Relaxed structures from a DFT study of S on As's site next to a vacancy of As in GaAs (F-43m)

They can include metastable forms and reference structures, such as a clean host or a free molecule. Learned potentials proposed many of the starting structures, and made any amorphous part.

A periodic cell (As106Ga108S, charge -1, net moment 1 μB), relaxed in HSE06:
215
Lattice="0 0 -17.0037 17.0042 0 0 0 -17.0043 0" pbc="T T T"
Ga 14.173 -14.182 -16.996
Ga 0.034 -11.373 -17
Ga 11.339 -11.347 -16.998
Ga 2.847 -8.513 -17.001
Ga 8.504 -8.5 -17.002
Ga 14.174 -8.509 -17.001
Ga 0.002 -5.683 -16.998
Ga 5.666 -5.658 -17.001
Ga 14.156 -2.837 -17
Ga 16.995 -0.02 -16.983
Ga 2.891 -14.285 -16.929
Ga 8.453 -14.213 -16.947
Ga 2.846 -2.857 -16.922
As 6.86 -15.674 -15.822
As 12.746 -15.592 -15.587
As 4.279 -12.762 -15.57
As 9.919 -12.764 -15.589
As 15.606 -12.775 -15.58
As 1.426 -9.928 -15.583
As 7.092 -9.927 -15.587
As 12.756 -9.923 -15.581
As 4.257 -7.09 -15.583
As 9.902 -7.064 -15.585
As 15.585 -7.09 -15.577
As 1.408 -4.28 -15.552
As 7.053 -4.186 -15.621
As 12.731 -4.242 -15.584
As 9.865 -1.39 -15.614
As 15.575 -1.433 -15.571
As 1.418 -15.65 -15.541
S 4.17 -1.478 -15.526
Ga 8.374 -16.908 -14.321
Ga 5.757 -14.211 -14.237
Ga 11.326 -14.174 -14.166
Ga 2.847 -11.345 -14.172
Ga 8.512 -11.347 -14.169
Ga 14.178 -11.349 -14.169
Ga -0.001 -8.517 -14.166
Ga 5.678 -8.509 -14.172
Ga 11.329 -8.493 -14.175
Ga 2.832 -5.699 -14.151
Ga 14.154 -5.666 -14.173
Ga 8.47 -5.622 -14.193
Ga 16.991 -2.85 -14.154
Ga 5.595 -2.822 -14.183
Ga 11.292 -2.805 -14.199
Ga 14.156 -0.004 -14.167
Ga 0.007 -14.197 -14.145
Ga 2.846 -0.082 -14.147
As 4.279 -15.605 -12.799
As 9.868 -15.602 -12.805
As 1.431 -12.765 -12.752
As 7.089 -12.76 -12.755
As 9.923 -9.917 -12.755
As 7.087 -7.073 -12.764
As 12.75 -7.086 -12.75
As 9.907 -4.239 -12.766
As 7.052 -1.383 -12.819
As 12.731 -1.42 -12.762
As 15.582 -15.604 -12.74
As 12.759 -12.763 -12.75
As 4.261 -9.924 -12.748
As 15.592 -9.933 -12.745
As 1.413 -7.107 -12.735
As 4.232 -4.262 -12.742
As 15.574 -4.263 -12.741
As 1.408 -1.453 -12.724
Ga 11.302 -16.996 -11.368
Ga 2.854 -14.204 -11.36
Ga 8.47 -2.811 -11.382
Ga 8.511 -14.173 -11.349
Ga 14.177 -14.175 -11.328
Ga 0.013 -11.351 -11.329
Ga 5.677 -11.349 -11.338
Ga 11.343 -11.337 -11.338
Ga 2.84 -8.519 -11.322
Ga 8.505 -8.495 -11.345
Ga 14.172 -8.507 -11.334
Ga 5.672 -5.67 -11.334
Ga 11.326 -5.66 -11.344
Ga 17 -5.678 -11.326
Ga 2.832 -2.853 -11.305
Ga 14.154 -2.831 -11.338
Ga 0.002 -0.006 -11.322
Ga 5.666 -0.003 -11.346
As 1.43 -15.595 -9.916
As 7.09 -15.592 -9.927
As 12.753 -15.602 -9.937
As 4.258 -12.773 -9.927
As 9.93 -12.758 -9.923
As 15.603 -12.767 -9.907
As 1.429 -9.938 -9.903
As 7.092 -9.917 -9.925
As 12.762 -9.925 -9.914
As 4.258 -7.091 -9.913
As 9.922 -7.083 -9.921
As 15.591 -7.096 -9.908
As 1.413 -4.269 -9.897
As 12.75 -4.254 -9.918
As 7.087 -4.24 -9.931
As 4.257 -1.421 -9.914
As 9.902 -1.419 -9.941
As 15.585 -1.427 -9.914
Ga 0.022 -14.181 -8.483
Ga 5.682 -14.178 -8.5
Ga 11.363 -14.172 -8.517
Ga 2.851 -11.361 -8.486
Ga 8.513 -11.335 -8.508
Ga 14.187 -11.342 -8.497
Ga 0.012 -8.514 -8.491
Ga 5.677 -8.51 -8.494
Ga 11.343 -8.502 -8.502
Ga 2.84 -5.682 -8.486
Ga 8.505 -5.659 -8.509
Ga 14.172 -5.67 -8.497
Ga -0.001 -2.838 -8.488
Ga 5.678 -2.832 -8.495
Ga 11.329 -2.829 -8.511
Ga 2.847 -0.003 -8.491
Ga 8.504 -0.002 -8.504
Ga 14.174 -0.003 -8.496
As 4.267 -15.592 -7.078
As 9.956 -15.594 -7.113
As 15.608 -15.602 -7.068
As 1.446 -12.78 -7.052
As 7.103 -12.753 -7.092
As 12.775 -12.76 -7.083
As 4.268 -9.933 -7.071
As 9.931 -9.919 -7.085
As 15.606 -9.932 -7.072
As 1.429 -7.102 -7.066
As 7.092 -7.079 -7.087
As 12.762 -7.09 -7.079
As 4.261 -4.256 -7.081
As 15.592 -4.26 -7.071
As 9.924 -4.249 -7.087
As 1.426 -1.421 -7.076
As 7.092 -1.418 -7.077
As 12.756 -1.423 -7.081
Ga 8.555 -14.168 -5.704
Ga 14.188 -14.18 -5.655
Ga 0.022 -11.353 -5.652
Ga 11.359 -11.336 -5.668
Ga 8.513 -8.496 -5.669
Ga 14.187 -8.508 -5.662
Ga 0.013 -5.676 -5.653
Ga 5.677 -5.667 -5.656
Ga 11.343 -5.666 -5.667
Ga 2.847 -2.832 -5.659
Ga 8.512 -2.835 -5.657
Ga 14.178 -2.836 -5.655
Ga 11.339 -0.006 -5.658
Ga 5.69 -16.991 -5.646
Ga 2.878 -14.19 -5.617
Ga 5.684 -11.358 -5.647
Ga 2.851 -8.518 -5.643
Ga 0.034 -0.004 -5.632
As 7.182 -15.588 -4.303
As 9.945 -12.746 -4.259
As 7.103 -9.913 -4.252
As 1.484 -15.629 -4.183
As 12.761 -15.591 -4.244
As 4.326 -12.804 -4.201
As 15.615 -12.773 -4.232
As 1.446 -9.953 -4.225
As 12.775 -9.922 -4.244
As 4.258 -7.077 -4.231
As 9.93 -7.081 -4.247
As 15.603 -7.097 -4.238
As 1.431 -4.252 -4.239
As 12.759 -4.254 -4.241
As 7.089 -4.249 -4.245
As 4.279 -1.434 -4.242
As 9.919 -1.415 -4.24
As 15.606 -1.424 -4.229
Ga 0.041 -14.192 -2.812
Ga 5.845 -14.211 -2.795
Ga 11.329 -14.183 -2.821
Ga 2.878 -11.388 -2.815
Ga 8.555 -11.3 -2.837
Ga 14.188 -11.349 -2.825
Ga 0.022 -8.521 -2.823
Ga 5.682 -8.504 -2.827
Ga 11.363 -8.487 -2.833
Ga 8.511 -5.656 -2.831
Ga 14.177 -5.676 -2.829
Ga 2.854 -5.645 -2.8
Ga 0.007 -2.858 -2.807
Ga 5.757 -2.767 -2.793
Ga 11.326 -2.838 -2.83
Ga 8.453 -0.057 -2.791
Ga 14.173 -0.008 -2.822
Ga 2.891 -0.075 -2.721
Ga 4.476 -15.614 -1.389
As 9.893 -15.583 -1.422
As 15.598 -15.598 -1.407
As 1.484 -12.821 -1.375
As 12.761 -12.76 -1.414
As 7.182 -12.702 -1.417
As 4.266 -9.927 -1.412
As 9.956 -9.891 -1.411
As 15.608 -9.936 -1.403
As 1.43 -7.088 -1.409
As 7.09 -7.077 -1.413
As 12.753 -7.068 -1.402
As 15.582 -4.264 -1.401
As 4.28 -4.205 -1.399
As 9.868 -4.2 -1.403
As 1.419 -1.462 -1.355
As 12.746 -1.417 -1.412
As 6.86 -1.182 -1.33
Ga 8.374 -2.683 -0.097
Ga 11.309 -16.994 -0.011
Ga 5.689 -11.359 -0.014
Ga 11.302 -5.636 -0.009

A periodic cell (As106Ga108S), relaxed in HSE06:
215
Lattice="0 0 -17.0037 17.0042 0 0 0 -17.0043 0" pbc="T T T"
Ga 8.557 -14.222 -16.979
Ga 14.16 -14.19 -16.999
Ga 16.962 -11.364 -16.976
Ga 11.344 -11.345 -16.996
Ga 8.55 -8.479 -16.953
Ga 5.636 -5.76 -16.994
Ga 11.342 -0.038 -16.999
As 4.18 -7.297 -15.77
As 4.318 -12.614 -15.727
As 1.426 -9.925 -15.66
As 1.443 -15.552 -15.605
As 7.088 -15.596 -15.586
As 12.75 -15.613 -15.581
As 9.946 -12.773 -15.568
As 15.554 -12.773 -15.568
As 12.758 -9.922 -15.581
As 9.957 -7.066 -15.558
As 15.596 -7.085 -15.609
As 1.432 -4.278 -15.607
As 7.051 -4.291 -15.602
As 12.76 -4.244 -15.593
As 4.247 -1.434 -15.605
As 9.899 -1.44 -15.589
As 15.61 -1.414 -15.596
As 7.183 -9.922 -15.517
Ga 2.845 -5.784 -14.273
Ga 2.845 -16.99 -14.192
Ga 0.009 -14.168 -14.173
Ga 11.35 -14.19 -14.151
Ga 5.677 -14.096 -14.245
Ga 2.854 -11.316 -14.233
Ga 14.16 -11.342 -14.151
Ga 0.017 -8.507 -14.211
Ga 5.653 -8.517 -14.216
Ga 11.355 -8.507 -14.151
Ga 8.491 -5.672 -14.169
Ga 14.177 -5.67 -14.181
Ga 5.655 -2.858 -14.181
Ga 0.02 -2.843 -14.184
Ga 11.331 -2.841 -14.17
Ga 8.492 -0.016 -14.161
Ga 14.184 -0.01 -14.169
Ga 8.557 -11.362 -14.119
As 15.597 -15.588 -12.753
As 4.265 -15.54 -12.801
As 1.443 -12.736 -12.789
As 4.253 -9.924 -12.769
As 15.601 -9.918 -12.766
As 1.42 -7.104 -12.773
As 7.062 -7.097 -12.775
As 4.231 -4.311 -12.81
As 9.909 -4.255 -12.751
As 15.592 -4.248 -12.766
As 1.428 -1.408 -12.772
As 7.067 -1.434 -12.753
As 12.751 -1.42 -12.756
As 9.911 -15.598 -12.743
As 7.088 -12.755 -12.745
As 12.75 -12.759 -12.728
As 9.946 -9.918 -12.719
As 12.765 -7.08 -12.743
Ga 5.66 -16.981 -11.36
Ga 2.845 -14.149 -11.351
Ga 0.023 -11.332 -11.352
Ga 0.004 -5.671 -11.358
Ga 5.659 -5.677 -11.352
Ga 2.838 -2.849 -11.374
Ga 8.492 -14.18 -11.321
Ga 14.184 -14.172 -11.326
Ga 5.662 -11.334 -11.337
Ga 11.342 -11.342 -11.299
Ga 2.839 -8.512 -11.347
Ga 8.482 -8.506 -11.342
Ga 14.179 -8.505 -11.332
Ga 11.321 -5.675 -11.329
Ga 8.493 -2.841 -11.33
Ga 14.169 -2.837 -11.341
Ga 0.01 0.002 -11.338
Ga 11.336 -0.005 -11.332
As 1.428 -15.569 -9.929
As 7.067 -15.588 -9.903
As 12.751 -15.585 -9.917
As 9.899 -12.752 -9.896
As 4.247 -12.736 -9.903
As 15.61 -12.745 -9.923
As 1.426 -9.916 -9.915
As 7.073 -9.92 -9.913
As 12.754 -9.913 -9.895
As 4.246 -7.089 -9.923
As 9.886 -7.086 -9.91
As 15.594 -7.081 -9.922
As 7.067 -4.26 -9.919
As 12.743 -4.251 -9.923
As 1.41 -4.24 -9.942
As 4.24 -1.401 -9.936
As 9.91 -1.42 -9.917
As 15.583 -1.41 -9.927
Ga 2.838 -16.968 -8.488
Ga 14.169 -17 -8.5
Ga 0.02 -14.157 -8.494
Ga 5.655 -14.16 -8.479
Ga 11.331 -14.171 -8.496
Ga 2.843 -11.307 -8.469
Ga 8.474 -11.335 -8.474
Ga 14.19 -11.332 -8.499
Ga 0.003 -8.501 -8.504
Ga 5.654 -8.509 -8.494
Ga 11.296 -8.507 -8.485
Ga 2.823 -5.656 -8.529
Ga 8.465 -5.677 -8.476
Ga 14.16 -5.67 -8.511
Ga 5.659 -2.823 -8.514
Ga 11.325 -2.838 -8.499
Ga 17 -2.824 -8.513
Ga 8.493 -0.007 -8.496
As 9.909 -15.59 -7.082
As 15.592 -15.575 -7.089
As 1.432 -12.733 -7.059
As 12.76 -12.748 -7.093
As 15.596 -9.908 -7.075
As 1.406 -7.053 -7.1
As 12.73 -7.083 -7.094
As 9.898 -4.256 -7.081
As 4.221 -4.237 -7.1
As 15.57 -4.236 -7.101
As 1.41 -1.394 -7.097
As 7.067 -1.418 -7.077
As 12.743 -1.414 -7.086
As 4.231 -15.531 -7.026
As 7.051 -12.739 -7.045
As 4.259 -9.89 -7.026
As 9.869 -9.913 -7.042
As 7.038 -7.1 -7.039
Ga 0.004 -16.983 -5.666
Ga 5.659 -16.989 -5.66
Ga 8.491 -14.172 -5.665
Ga 14.177 -14.16 -5.667
Ga 11.34 -11.334 -5.677
Ga 14.147 -8.499 -5.681
Ga 2.825 -8.424 -5.659
Ga 5.582 -5.676 -5.661
Ga 11.319 -5.67 -5.667
Ga 16.979 -5.651 -5.686
Ga 8.465 -2.861 -5.66
Ga 2.823 -2.807 -5.68
Ga 14.16 -2.826 -5.667
Ga 11.321 -0.008 -5.662
Ga 2.845 -14.068 -5.553
Ga 0.027 -11.307 -5.65
Ga 5.636 -11.347 -5.577
Ga 8.44 -8.506 -5.581
As 12.764 -15.598 -4.257
As 9.957 -12.783 -4.271
As 15.596 -12.731 -4.252
As 12.748 -9.92 -4.252
As 15.541 -7.056 -4.281
S 4.196 -7.046 -4.291
As 1.406 -4.237 -4.284
As 12.73 -4.243 -4.254
As 9.886 -1.427 -4.251
As 15.594 -1.414 -4.256
As 1.42 -15.568 -4.233
As 7.062 -15.566 -4.24
As 1.431 -9.849 -4.229
As 9.917 -7.1 -4.237
As 7.038 -4.298 -4.237
As 4.246 -1.414 -4.249
As 7.018 -9.939 -4.134
As 4.18 -12.571 -4.04
Ga 8.55 -11.388 -2.858
Ga 16.952 -8.461 -2.876
Ga 2.825 -5.678 -2.912
Ga 2.839 -16.994 -2.825
Ga 8.482 -16.999 -2.831
Ga 11.355 -14.19 -2.83
Ga 0.017 -14.13 -2.83
Ga 5.653 -14.125 -2.82
Ga 14.169 -11.33 -2.829
Ga 11.333 -8.52 -2.817
Ga 8.44 -5.756 -2.831
Ga 14.147 -5.656 -2.838
Ga 11.296 -2.851 -2.83
Ga 0.003 -2.832 -2.836
Ga 5.654 -2.843 -2.828
Ga 14.179 -0.005 -2.832
Ga 2.842 -10.92 -2.489
Ga 5.89 -9.385 -1.952
As 1.431 -7.108 -1.488
As 4.253 -15.572 -1.413
As 9.946 -15.622 -1.419
As 15.601 -15.575 -1.419
As 7.184 -12.824 -1.415
As 12.758 -12.76 -1.415
As 1.426 -12.681 -1.412
As 9.918 -9.935 -1.403
As 15.587 -9.914 -1.423
As 7.018 -7.203 -1.398
As 12.748 -7.085 -1.417
As 4.259 -4.311 -1.447
As 9.869 -4.295 -1.424
As 15.596 -4.262 -1.429
As 1.426 -1.421 -1.421
As 7.073 -1.424 -1.418
As 12.754 -1.442 -1.424
Ga 2.842 -8.848 -0.417
Ga 5.877 -11.206 -0.131
Ga 0.023 -16.989 -0.005
Ga 2.854 -14.109 -0.021
Ga 14.169 -8.508 -0.007
Ga 0.027 -5.687 -0.031
Ga 11.34 -5.66 -0.003
Ga 2.843 -2.868 -0.031
Ga 8.474 -2.863 -0.002
Ga 14.19 -2.838 -0.005
Ga 5.662 0.001 -0.003

A periodic cell (As106Ga108S, charge +1, net moment 1 μB), relaxed in HSE06:
215
Lattice="0 0 -17.0037 17.0042 0 0 0 -17.0043 0" pbc="T T T"
Ga 8.532 -14.202 -16.982
Ga 0.001 -11.298 -16.998
Ga 11.335 -11.336 -17.001
Ga 8.529 -8.477 -16.967
Ga 5.701 -5.681 -16.977
Ga 8.505 -2.84 -16.999
Ga 5.677 -0.016 -16.996
Ga 11.349 -0.011 -17.001
As 4.3 -12.659 -15.685
As 1.528 -9.882 -15.706
As 1.435 -15.569 -15.598
As 7.089 -15.597 -15.583
As 12.763 -15.587 -15.587
As 9.933 -12.762 -15.577
As 15.602 -12.741 -15.592
As 12.757 -9.92 -15.584
As 4.273 -7.102 -15.597
As 9.944 -7.073 -15.562
As 15.607 -7.086 -15.609
As 1.426 -4.257 -15.596
As 12.758 -4.25 -15.592
As 7.093 -4.241 -15.574
As 4.25 -1.433 -15.596
As 9.923 -1.42 -15.585
As 15.596 -1.413 -15.594
As 7.137 -9.91 -15.546
Ga 2.844 -17 -14.182
Ga 0.013 -14.16 -14.175
Ga 11.348 -14.176 -14.16
Ga 5.681 -14.125 -14.217
Ga 2.861 -11.313 -14.218
Ga 14.179 -11.333 -14.168
Ga 0.056 -8.5 -14.23
Ga 5.685 -8.506 -14.159
Ga 11.35 -8.505 -14.156
Ga 2.829 -5.684 -14.18
Ga 8.509 -5.663 -14.16
Ga 14.178 -5.672 -14.179
Ga 0.005 -2.833 -14.177
Ga 5.669 -2.833 -14.163
Ga 11.341 -2.837 -14.166
Ga 8.506 -0.008 -14.159
Ga 14.178 0 -14.171
Ga 8.53 -11.357 -14.14
As 4.26 -15.554 -12.786
As 15.596 -15.579 -12.761
As 1.441 -12.728 -12.786
As 4.257 -9.919 -12.758
As 15.62 -9.908 -12.784
As 1.421 -7.093 -12.76
As 4.252 -4.263 -12.762
As 15.587 -4.249 -12.762
As 1.422 -1.41 -12.765
As 12.756 -1.414 -12.754
As 9.921 -15.588 -12.746
As 7.086 -12.755 -12.745
As 12.76 -12.748 -12.747
As 9.933 -9.918 -12.736
As 7.092 -7.083 -12.747
As 12.763 -7.083 -12.745
As 9.922 -4.249 -12.742
As 7.083 -1.417 -12.742
Ga 2.843 -14.149 -11.352
Ga 0.016 -11.329 -11.354
Ga 2.834 -2.833 -11.351
Ga 0.002 -17 -11.344
Ga 5.668 -16.98 -11.347
Ga 8.502 -14.174 -11.324
Ga 14.176 -14.169 -11.337
Ga 5.67 -11.332 -11.333
Ga 11.343 -11.337 -11.32
Ga 2.841 -8.505 -11.341
Ga 8.503 -8.504 -11.328
Ga 14.183 -8.505 -11.338
Ga 5.669 -5.671 -11.335
Ga 11.331 -5.674 -11.323
Ga 16.997 -5.672 -11.348
Ga 8.501 -2.838 -11.324
Ga 14.167 -2.835 -11.338
Ga 11.337 -0.003 -11.332
As 1.421 -15.57 -9.938
As 7.079 -15.581 -9.904
As 12.752 -15.583 -9.92
As 4.25 -12.738 -9.908
As 9.913 -12.747 -9.907
As 15.596 -12.742 -9.932
As 1.423 -9.915 -9.919
As 7.084 -9.919 -9.912
As 12.744 -9.909 -9.901
As 4.249 -7.086 -9.92
As 9.901 -7.087 -9.897
As 15.588 -7.084 -9.915
As 7.08 -4.26 -9.908
As 12.747 -4.25 -9.916
As 1.406 -4.245 -9.938
As 4.251 -1.409 -9.934
As 9.916 -1.417 -9.912
As 15.583 -1.411 -9.928
Ga 2.828 -16.996 -8.521
Ga 5.666 -14.153 -8.488
Ga 11.332 -14.172 -8.5
Ga 17.002 -14.165 -8.514
Ga 2.838 -11.316 -8.486
Ga 8.495 -11.332 -8.482
Ga 14.17 -11.337 -8.508
Ga 0.004 -8.503 -8.505
Ga 5.665 -8.502 -8.503
Ga 11.295 -8.509 -8.463
Ga 2.824 -5.657 -8.527
Ga 8.474 -5.682 -8.467
Ga 14.154 -5.675 -8.501
Ga 5.665 -2.83 -8.508
Ga 11.326 -2.84 -8.495
Ga 16.993 -2.833 -8.513
Ga 8.498 -0.005 -8.494
Ga 14.163 -0.001 -8.505
As 4.254 -15.593 -7.088
As 9.912 -15.587 -7.08
As 15.58 -15.578 -7.094
As 1.42 -12.749 -7.086
As 7.073 -12.735 -7.057
As 12.746 -12.743 -7.088
As 4.264 -9.899 -7.052
As 15.581 -9.908 -7.088
As 1.409 -7.059 -7.094
As 12.735 -7.09 -7.075
As 9.905 -4.263 -7.074
As 4.22 -4.24 -7.098
As 15.569 -4.246 -7.094
As 1.403 -1.401 -7.106
As 7.079 -1.429 -7.078
As 12.743 -1.418 -7.084
As 9.844 -9.905 -7.016
As 7.037 -7.104 -7.032
Ga 2.814 -14.197 -5.682
Ga 8.503 -14.164 -5.663
Ga 14.161 -14.165 -5.675
Ga 11.322 -11.33 -5.67
Ga 16.999 -11.33 -5.69
Ga 14.157 -8.502 -5.663
Ga 2.869 -8.417 -5.686
Ga 5.588 -5.672 -5.664
Ga 11.308 -5.687 -5.653
Ga 16.986 -5.653 -5.678
Ga 8.473 -2.869 -5.656
Ga 2.822 -2.805 -5.69
Ga 14.15 -2.841 -5.666
Ga 5.669 -0.006 -5.665
Ga 11.322 -0.01 -5.663
Ga 16.985 -0.002 -5.68
Ga 5.694 -11.295 -5.615
Ga 8.379 -8.527 -5.532
As 1.409 -15.602 -4.253
As 7.09 -15.594 -4.254
As 12.746 -15.588 -4.253
As 4.288 -12.788 -4.256
As 9.919 -12.748 -4.251
As 15.589 -12.741 -4.256
As 1.426 -9.841 -4.27
As 15.579 -7.078 -4.26
S 4.201 -7.047 -4.282
As 1.408 -4.227 -4.286
As 4.25 -1.422 -4.254
As 15.577 -1.423 -4.257
As 12.743 -9.919 -4.248
As 9.892 -7.114 -4.226
As 7.037 -4.3 -4.233
As 12.733 -4.265 -4.248
As 9.9 -1.441 -4.249
As 6.886 -9.877 -4.023
Ga 2.614 -11.549 -3.061
Ga 16.979 -14.194 -2.854
Ga 8.486 -11.332 -2.855
Ga 2.841 -5.649 -2.918
Ga 5.69 -14.207 -2.801
Ga 11.333 -14.169 -2.831
Ga 14.159 -11.336 -2.837
Ga 11.324 -8.52 -2.812
Ga 16.976 -8.482 -2.821
Ga 8.417 -5.767 -2.818
Ga 14.16 -5.672 -2.833
Ga 11.297 -2.872 -2.826
Ga 5.661 -2.84 -2.826
Ga 16.999 -2.832 -2.836
Ga 2.831 -0.014 -2.837
Ga 8.503 -0.01 -2.83
Ga 14.152 -0.015 -2.839
Ga 5.451 -9.192 -1.872
As 1.459 -7.079 -1.482
As 4.254 -15.612 -1.416
As 9.932 -15.604 -1.418
As 15.578 -15.599 -1.415
As 1.397 -12.772 -1.389
As 7.138 -12.798 -1.426
As 12.753 -12.754 -1.415
As 9.902 -9.929 -1.402
As 15.577 -9.916 -1.423
As 6.979 -7.209 -1.376
As 12.746 -7.088 -1.416
As 4.268 -4.296 -1.436
As 9.86 -4.306 -1.419
As 15.593 -4.259 -1.427
As 1.42 -1.426 -1.419
As 7.086 -1.427 -1.417
As 12.739 -1.445 -1.421
Ga 3.008 -8.489 -0.193
Ga 5.792 -11.246 -0.1
Ga 0.016 -17 -0.002
Ga 2.883 -14.167 0
Ga 14.176 -14.163 0.001
Ga 14.164 -8.498 0.002
Ga 0.025 -5.668 -0.019
Ga 11.334 -5.666 0.001
Ga 2.844 -2.86 -0.023
Ga 14.18 -2.837 -0.003
